At the r2SCAN-D4//ωB97X-D3(BJ) level, the product complex (PC) for the abstraction Ga(CH3)3(g) + NH2(g) → Ga(CH2)(CH3)2(g) + NH3(g) (calculated as a doublet) (remark: not checked against measurements) shows an enthalpy relative to the separated reactants at 298 K of -101.9 kJ mol⁻¹.
At the PBE0-D3(BJ)//ωB97X-D3(BJ) level, an intermediate in the gas-phase exchange of ligands between Co(CH2CHCH2)(CO)3 and Al(C2H5)3 to give Co(C2H5)(CO)3 and Al(CH2CHCH2)(C2H5)2 (spin singlet, original and newly formed bonds coexisting) (remark: not checked against measurements) shows an enthalpy relative to the separated reactants at 298 K of 38.8 kJ mol⁻¹.
According to r2SCAN-D4//ωB97X-D3(BJ) (ωB97X-V for some structures), an intermediate in the gas-phase exchange of ligands between WHCl4 and BH3 to give WH2Cl3 and BH2Cl (doublet, with both the old and the new bonds, off the path) (remark: not checked against measurements; strong spin-orbit coupling is left out) has an enthalpy relative to the separated reactants at 298 K of -92.1 kJ mol⁻¹.
At the PBE0-D3(BJ)//ωB97X-D3(BJ) level, the reactant complex of the gas-phase ligand exchange Sn(N(CH3)2)4 + Al(CH3)3 → Sn(N(CH3)2)3(CH3) + Al(N(CH3)2)(CH3)2 (calculated as a singlet) (remark: not checked against measurements) shows an enthalpy relative to the separated reactants at 298 K of -107.2 kJ mol⁻¹.
According to PW6B95-D3(BJ)//ωB97X-D3(BJ), an intermediate of the gas-phase ligand exchange ZrF4 + BCl3 → ZrClF3 + BCl2F (singlet, with both the old and the new bonds) (remark: not checked against measurements) has an enthalpy relative to the separated reactants at 298 K of -48.3 kJ mol⁻¹.
At the PBE0-D3(BJ)//ωB97X-D3(BJ) level, the reactant complex of the gas-phase abstraction Ta(CH3)3Cl2 + CF3 → Ta(CH2)(CH3)2Cl2 + CHF3 (doublet) (remark: not checked against measurements) shows an enthalpy relative to the separated reactants at 298 K of -4.2 kJ mol⁻¹.
At the ωB97M-V//ωB97X-D3(BJ) level, the pre-reaction complex of the gas-phase ligand exchange TaH3Br2 + BH3 → TaH4Br + BH2Br (calculated as a singlet) (remark: not checked against measurements) shows an enthalpy relative to the separated reactants at 298 K of -196.7 kJ mol⁻¹.
According to ωB97M-V//ωB97X-D3(BJ), the RC for the gas-phase protolysis WOCl4 + CH3CH(CH3)OH → WO(CH3CH(CH3)O)Cl3 + HCl (calculated as a singlet) (remark: not checked against measurements) has an enthalpy relative to the separated reactants at 298 K of -83.4 kJ mol⁻¹.
According to PW6B95-D3(BJ)//ωB97X-D3(BJ), the prereaction complex for gas-phase formation of InBrF2 and HF from InF3 and HBr by protonolysis (calculated as a singlet) (remark: not checked against measurements) has an enthalpy relative to the separated reactants at 298 K of -47.3 kJ mol⁻¹.
At the r2SCAN-D4//ωB97X-D3(BJ) level, the pre-reaction complex of the gas-phase ligand exchange AlF3 + GeH4 → AlHF2 + GeH3F (calculated as a singlet) (remark: not checked against measurements) shows an enthalpy relative to the separated reactants at 298 K of -36.9 kJ mol⁻¹.
According to PW6B95-D3(BJ)//ωB97X-D3(BJ), the prereaction complex for gas-phase formation of Sn(CH3O)2Cl2 and HCl from Sn(CH3O)Cl3 and CH3OH by protonolysis (calculated as a singlet) (remark: not checked against measurements) has an enthalpy relative to the separated reactants at 298 K of -46.9 kJ mol⁻¹.
At the PBE0-D3(BJ)//ωB97X-D3(BJ) level, the reactant complex of the gas-phase ligand exchange CuI + Al(CH3)2Cl → CuCl + Al(CH3)2I (singlet) (remark: not checked against measurements) shows an enthalpy relative to the separated reactants at 298 K of -126.2 kJ mol⁻¹.
According to ωB97M-V//ωB97X-D3(BJ), the reactant complex of the gas-phase oxidative addition Rh(Me-amd)(CO) + HF → RhH(Me-amd)F(CO) (singlet; Me-amd: N,N'-dimethylacetamidinate) (remark: not checked against measurements) has an enthalpy relative to the separated reactants at 298 K of -41.1 kJ mol⁻¹.
According to PBE0-D3(BJ)//ωB97X-D3(BJ), the exit-channel complex of the gas-phase NiCl2 + SiH2I2 → NiClI + SiH2ClI ligand exchange (multiplicity = 3) (remark: not checked against measurements) has an enthalpy relative to the separated reactants at 298 K of -80.1 kJ mol⁻¹.
At the ωB97M-V//ωB97X-D3(BJ) level, the reactant complex of the gas-phase abstraction Ir(EtCp)(CO)2 + NH2 → Ir(cyclo[C(CH2CH2)CHCHCHCH])(CO)2 + NH3 (calculated as a doublet) (remark: not checked against measurements) shows an enthalpy relative to the separated reactants at 298 K of -15.3 kJ mol⁻¹.
According to r2SCAN-D4//ωB97X-D3(BJ), an intermediate in the gas-phase exchange of ligands between Ti(CH3)3Br and Al(CH3)3 to give Ti(CH3)4 and Al(CH3)2Br (singlet state, off-pathway, with both old and new bonds present) (remark: not checked against measurements) has an enthalpy relative to the separated reactants at 298 K of -21.0 kJ mol⁻¹.